Relaxed structures from a DFT study of BH2OC(CF3)(CHC(CF3)(O)) adsorbed on Ir(111)

They can include metastable forms and reference structures, such as a clean host or a free molecule. Learned potentials proposed many of the starting structures, and made any amorphous part.

A slab (BC5F6H3Ir150O2), relaxed in rev-vdW-DF2 with the first 100 atoms held:
167
Lattice="13.643 0 0 -6.8215 11.8152 0 0 0 27.5" pbc="T T F"
Ir 1.364 0.788 6
Ir 4.093 0.788 6
Ir 6.821 0.788 6
Ir 9.55 0.788 6
Ir 12.279 0.788 6
Ir 0 3.151 6
Ir 2.729 3.151 6
Ir 5.457 3.151 6
Ir 8.186 3.151 6
Ir 10.914 3.151 6
Ir -1.364 5.514 6
Ir 1.364 5.514 6
Ir 4.093 5.514 6
Ir 6.822 5.514 6
Ir 9.55 5.514 6
Ir -2.729 7.877 6
Ir 0 7.877 6
Ir 2.729 7.877 6
Ir 5.457 7.877 6
Ir 8.186 7.877 6
Ir -4.093 10.24 6
Ir -1.364 10.24 6
Ir 1.364 10.24 6
Ir 4.093 10.24 6
Ir 6.822 10.24 6
Ir 0 0 8.228
Ir 2.729 0 8.228
Ir 5.457 0 8.228
Ir 8.186 0 8.228
Ir 10.914 0 8.228
Ir -1.364 2.363 8.228
Ir 1.364 2.363 8.228
Ir 4.093 2.363 8.228
Ir 6.822 2.363 8.228
Ir 9.55 2.363 8.228
Ir -2.729 4.726 8.228
Ir 0 4.726 8.228
Ir 2.729 4.726 8.228
Ir 5.457 4.726 8.228
Ir 8.186 4.726 8.228
Ir -4.093 7.089 8.228
Ir -1.364 7.089 8.228
Ir 1.364 7.089 8.228
Ir 4.093 7.089 8.228
Ir 6.821 7.089 8.228
Ir -5.457 9.452 8.228
Ir -2.729 9.452 8.228
Ir 0 9.452 8.228
Ir 2.729 9.452 8.228
Ir 5.457 9.452 8.228
Ir 0 1.575 10.456
Ir 2.729 1.575 10.456
Ir 5.457 1.575 10.456
Ir 8.186 1.575 10.456
Ir 10.914 1.575 10.456
Ir -1.364 3.938 10.456
Ir 1.364 3.938 10.456
Ir 4.093 3.938 10.456
Ir 6.822 3.938 10.456
Ir 9.55 3.938 10.456
Ir -2.729 6.301 10.456
Ir 0 6.301 10.456
Ir 2.729 6.301 10.456
Ir 5.457 6.301 10.456
Ir 8.186 6.301 10.456
Ir -4.093 8.665 10.456
Ir -1.364 8.665 10.456
Ir 1.364 8.665 10.456
Ir 4.093 8.665 10.456
Ir 6.821 8.665 10.456
Ir -5.457 11.027 10.456
Ir -2.729 11.027 10.456
Ir 0 11.027 10.456
Ir 2.729 11.027 10.456
Ir 5.457 11.027 10.456
Ir 1.364 0.788 12.684
Ir 4.093 0.788 12.684
Ir 6.821 0.788 12.684
Ir 9.55 0.788 12.684
Ir 12.279 0.788 12.684
Ir 0 3.151 12.684
Ir 2.729 3.151 12.684
Ir 5.457 3.151 12.684
Ir 8.186 3.151 12.684
Ir 10.914 3.151 12.684
Ir -1.364 5.514 12.684
Ir 1.364 5.514 12.684
Ir 4.093 5.514 12.684
Ir 6.822 5.514 12.684
Ir 9.55 5.514 12.684
Ir -2.729 7.877 12.684
Ir 0 7.877 12.684
Ir 2.729 7.877 12.684
Ir 5.457 7.877 12.684
Ir 8.186 7.877 12.684
Ir -4.093 10.24 12.684
Ir -1.364 10.24 12.684
Ir 1.364 10.24 12.684
Ir 4.093 10.24 12.684
Ir 6.822 10.24 12.684
Ir 5.453 -0.001 14.917
Ir 10.911 0 14.897
Ir -1.363 2.361 14.899
Ir 1.368 2.357 14.894
Ir 4.094 2.361 14.906
Ir 6.822 2.364 14.894
Ir 9.544 2.362 14.899
Ir -2.73 4.734 14.902
Ir 0.002 4.723 14.897
Ir 2.731 4.727 14.894
Ir 5.464 4.73 14.895
Ir 8.188 4.737 14.902
Ir -4.086 7.109 14.92
Ir -1.368 7.069 14.858
Ir 1.364 7.093 14.9
Ir 4.101 7.093 14.893
Ir 6.833 7.108 14.934
Ir -2.722 9.446 14.897
Ir 5.484 9.447 14.923
Ir -5.443 9.451 14.938
Ir -0.008 9.457 14.913
Ir 2.727 9.457 14.896
Ir -6.803 11.809 14.915
Ir -4.098 11.8 14.941
Ir 1.342 11.808 14.915
Ir -0.007 1.608 17.081
Ir 2.717 1.618 17.083
Ir 5.472 1.623 17.078
Ir 8.188 1.592 17.083
Ir 10.905 1.596 17.079
Ir -1.362 3.945 17.085
Ir 1.364 3.947 17.085
Ir 4.089 3.948 17.087
Ir 9.55 3.947 17.085
Ir 6.829 3.953 17.087
Ir -2.713 6.305 17.074
Ir 0.002 6.303 17.068
Ir 2.735 6.3 17.079
Ir 5.446 6.289 17.082
Ir 8.202 6.296 17.086
Ir -1.298 8.629 17.104
Ir 1.406 8.654 17.083
Ir 4.075 8.659 17.073
Ir 6.809 8.66 17.148
Ir 2.728 11.031 17.075
Ir -2.736 11.079 17.064
Ir 5.412 11.068 17.052
Ir -4.031 8.675 17.213
Ir -0.015 11.029 17.232
Ir -5.498 11.05 17.318
B -1.179 9.806 18.879
H -0.154 11.024 18.879
O 6.867 9.05 19.145
C -3.729 9.519 19.144
O -2.523 10.396 19.125
C 7.419 10.251 19.331
C -4.819 10.54 19.306
H -0.627 9.34 19.843
F 5.262 11.114 19.948
H -4.509 11.435 19.857
F -2.597 7.668 20.213
F 0.161 0.605 20.303
C -3.604 8.56 20.346
C 6.576 11.131 20.273
F 8.901 7.866 20.529
F -3.364 9.268 21.482
F 6.686 10.638 21.528
